First-principles data

| Formula | System | Method | Si-O Wiberg bond order (bond to the leaving group) | Intrinsic atomic orbital charge on the central Si [e] | Intrinsic atomic orbital charge on the leaving O [e] |
|---|---|---|---|---|---|
| second intermediate species formed when an aqueous HF2⁻ ion breaks the silicon–oxygen bond of the SiO2 model compound Si(OSiH3)2F-OSiH3 | 3 further explicit waters, etchant at 1 mol/L, associative path; at this point: adduct | ωB97M-V/SMD//B3LYP-D4 | 0.37 | 1.92 | -0.84 |